[WC] NiRh₂ in Immm, using the IrRh₂ cell parameters: near-Fermi-level density of states (DOS, window half-width ≈ 0.2 eV) = 2.052 states/eV per atom, ⟨v_F⟩ = 2.347 10⁵ m/s, largest atomic spin magnetic moment = 0.000 Bohr magnetons
[LDA] CsPRb₂ in Fm3̄m: m_e* = 0.12 m₀
[GGA-PBEsol] S₂SeTe₂Zn₅ in R3m, +1.5% axial strain along [11̄00] at fixed cross-section (remark: without LO-TO splitting): maximum zone-center phonon frequency (no LO-TO splitting) = 319 cm-1
[optB88-vdW] Co₂Fe₃ in C2/m, (001) biaxial strain, ε = -2.4%: total magnetic moment per atom = 2.20 Bohr magnetons per atom